Calculated properties

DFT-r2SCAN predicts that anatase HfO2 (I41/amd) (+1% uniaxial strain along [001]) has a lowest Γ-point phonon frequency excluding acoustic modes (imaginary reported as negative) of 120.3 1/cm, an orientation-averaged phonon thermal conductivity at 300 K of 18.32 W m⁻¹ K⁻¹, an in-plane (⊥ c) lattice thermal conductivity at 300 K of 22.23 W m⁻¹ K⁻¹, a c-axis κ_lat at 300 K of 10.50 W m⁻¹ K⁻¹ and an isotopically pure lattice thermal conductivity κ_pure at 300 K, averaged over x, y and z of 18.40 W m⁻¹ K⁻¹. When unstrained HfO2 (monoclinic, P21/c) is measured, the thermal conductivity is 1.14 W/(m K). When unstrained HfO2 (phase not stated) is measured, the thermal conductivity is 1.67 W/(m K) (311 K) and the thermal conductivity is 1.1 W/(m K) (298 K). DFT-r2SCAN gives Sc3N2 (P-3m1) a ρλ along the c-axis of 88.54 10⁻¹⁶ Ω m². rVV10 predicts that KCaSb (P4/nmm) has an elastic constant C13 of 14.60 GPa, an elastic constant C33 of 33.76 GPa, an elastic constant C44 of 5.93 GPa, a Poisson's ratio (Hill) of 0.297, a longitudinal wave velocity of the polycrystalline aggregate of 3.352 km s⁻¹ and a polycrystalline transverse sound velocity of 1.800 km s⁻¹. SOGGA gives ordered Mg0.5Cd0.5O (R3m) (4 GPa) a lowest Γ-point phonon frequency excluding acoustic modes (imaginary reported as negative) of 71.09 1/cm. DFT-r2SCAN predicts that Sn4Si3C (P3m1) (+1.5% (0001) biaxial strain) has an out-of-plane strain normal to (0001) of -0.521 %. HISS predicts that In3BP4 (R3m) has a theoretical energy gap of 0.8 eV. DFT-HSE06 predicts that LiKRbAs (P21/m) has a lowest Γ-point phonon frequency excluding acoustic modes (imaginary reported as negative) of 51.77 1/cm. DFT-HSE06 gives V2BaO6 (C2/m) a theoretical lowest direct band-gap energy E_dir of 4.623 eV. DFT-r2SCAN predicts that In4Sb3As (Pm-3m) (remark: doubtful: the cell and its end members may not have kept one structure) has an InAs–InSb mixing energy (Fm-3m endmembers as reference) of 32.84 meV/atom. SOGGA gives Sn2CdZnBa2 (C2/m) (remark: doubtful: it includes the strain energy of another functional's geometry) a formation energy per atom of -0.5 eV/atom. PBEsol+SOC gives Ga4Co3Mn (P4/mmm) (+2% axial strain in the [001] direction) a density of states within about 0.2 eV of the Fermi energy of 0.564 states/eV per atom, a largest on-site spin moment of 2.580 μ_B and a maximum magnitude of the site-projected orbital moment of 0.026 μ_B. rev-vdW-DF2 gives Al3CuNiRu (P4mm) a density of states within about 0.2 eV of the Fermi energy of 0.378 states/eV per atom. DFT-r2SCAN gives CuRhZr4 (Cmmm) (in the Ti4RhCu lattice) a lowest Γ-point phonon frequency excluding acoustic modes (imaginary reported as negative) of 86.04 1/cm. DFT-r2SCAN predicts that ZnB2O4 (Cccm) has a formation energy per atom of -2.1 eV/atom. HSE12s gives Ga6Ca4O13 (I-43m) a lowest Γ-point phonon frequency excluding acoustic modes (imaginary reported as negative) of 65.39 1/cm. DFT-HSE06 predicts that SnCuAgSc (F-43m) has an atomic volume of 18 Å3/atom. r²SCAN+D3(BJ) gives InSbSeTe2 (C2/m) (remark: without LO-TO splitting) a highest-frequency Γ mode without LO–TO splitting of 186 1/cm. GW (G₀W₀@HSE06) gives MgB2GeN4 (I-42m) a theoretical energy gap of 4.9 eV. PET-OMat-S (machine-learned potential) predicts that PbZnCu2Te4 (I-42m) has an elastic constant C44 of 19.29 GPa, a Poisson's ratio (Hill) of 0.351, a longitudinal wave velocity of the polycrystalline aggregate of 3.156 km s⁻¹, a polycrystalline transverse sound velocity of 1.511 km s⁻¹ and a θ_D from elastic constants of 162.4 K. MACE-MPA-0 (machine-learned potential) gives AuBiOSe (Cmme) (remark: without LO-TO splitting) a highest-frequency Γ mode without LO–TO splitting of 391 1/cm. PBEsol+D3(BJ) predicts that AgSbO2 (C2/c) (remark: doubtful: it includes the strain energy of another functional's geometry) has a formation energy per atom of -0.9 eV/atom. DFT-HSE06 gives ZrHf2N (Immm) an atomic volume of 18 Å3/atom. DD-RSH-CAM predicts that YNbS4 (C2/c) has a theoretical lowest direct band-gap energy E_dir of 1.184 eV. PET-OMat-S (machine-learned potential) gives β-ZrBaF6 (+3% (001) biaxial strain) a strain energy of 9.297 meV/atom and an average in-plane stress (tensile positive) of 3.153 GPa.